Calculated properties

We ran B3LYP-D4/C-PCM with no outer waters on the [Ca(HSO₄)(H₂O)₇]⁺ cation in water (square antiprismatic, singlet, ligand bound by 1 sulfuryl O, protonated at sulfuryl O; ligand, in any protonation state: sulfate) and found that its maximum harmonic vibrational wavenumber is 3852 1/cm.

We ran B3LYP-D4/C-PCM with no outer waters on the aqueous species Sc(C₂HO₄)(H₂O)₅²⁺ (distorted pentagonal bipyramidal, singlet, ligand bound by 2 carboxyl O, protonated at carboxyl O; ligand, in any protonation state: oxalate) and found that its maximum harmonic vibrational wavenumber is 3836 1/cm.